Computed values

r2SCAN predicts that Sc₇Tl₃ in No. 71 has a density of 6.65 g/cm³, an energy above competing phases of 11 meV/atom, a cohesive energy of 3.77 eV/atom and a states at Fermi level of 0.49 per eV per atom. r2SCAN predicts that double perovskite Ca₂ScNbO₆ has a density of 4.28 g/cm³, an energy above competing phases of -25 meV/atom and a cohesive energy of 6.59 eV/atom. r2SCAN gives CsBH₄ in No. 216 a density of 2.49 g/cm³, an energy above competing phases of -121 meV/atom and a cohesive energy of 3.16 eV/atom. Experiment gives CsBH4 (Fm-3m) a density of 2.4 g/cm³. r2SCAN gives HSF in No. 4 a density of 2.26 g/cm³, an energy above competing phases of 419 meV/atom and a cohesive energy of 2.70 eV/atom. r2SCAN gives ScNiAl₄ in No. 63 a density of 3.66 g/cm³, an energy above competing phases of 32 meV/atom, a cohesive energy of 4.37 eV/atom and a states at Fermi level of 0.32 per eV per atom. PBEsol gives PrInN₂ in No. 33 a density of 6.58 g/cm³. r²SCAN+rVV10 predicts that Cs₆BiH₂I in No. 44 has a density of 4.52 g/cm³ and a cohesive energy of 2.02 eV/atom. PBE predicts that MoB₂O₆ in No. 80 has a density of 1.41 g/cm³, an energy above competing phases of 58 meV/atom and a cohesive energy of 6.29 eV/atom.